Computed values

An O atom (bonded to 3 Ga at 1.86 to 1.97 Å) in Ga2O3 in the amorphous state (quenched sample no. 3, free of defects) was studied in HSE06 on r2SCAN geometries (remark: such values missed their lab check; a learned potential made the glass), where its ¹⁷O quadrupole coupling constant (C_Q) equals 6.11 MHz. BaRu3Sn6 (space group Cmcm) (r2SCAN structure, axes c < a < b) was studied in HSE06 hybrid DFT, where its specific Sharvin conductance, (111) plane equals 0.277 ×10¹⁵ S/m². Within PBE0-D3(BJ)//ωB97X-D3(BJ), the gas-phase ion-pair formation e⁻ + AlMe2(NEt2) → AlMe(NEt2)⁺ + CH3⁻ + e⁻ (remark: not checked against measurements) is found to have a thermochemical reaction threshold ΔE(0 K) of 9.24 eV. Within DFT (PBEsol), MgAg2In (space group Fm-3m, no. 225) (remark: the lattice has imaginary phonons at 295 K in one or more functionals) is found to have an a of 6.641 Å.